Compound, Functional, q_ads (Bader) [e], ΔΦ (after minus before adsorption) at one adsorbate per 1.02 nm² [eV], top harmonic vibrational frequency of the adsorbed species [1/cm]
CCHCHC(C)CCHO/Ru(0001) adsorption system, rev-vdW-DF2, -1.59, -0.61, 3070